Simulation summary

(001) Ca₈Mg₂Rh surface (C2/m, #12), thickness t = 6.7 Å by HSE06 => DOS within ~0.2 eV of EF 0.768 states/eV per atom
TiPtAu (I4mm), (110) surface, 11.8 Å film by r2SCAN+SOC => DOS within ~0.2 eV of EF 0.516 states/eV per atom